Computed values

## Au2CaSnS3Te (#8)
DFT (r2SCAN) results
remark: doubtful
hole conductivity effective mass (directional harmonic mean): 0.605 m_e

## MgTlI3 (#11)
r2SCAN+rVV10 results
atomic volume: 36.8 Å³/atom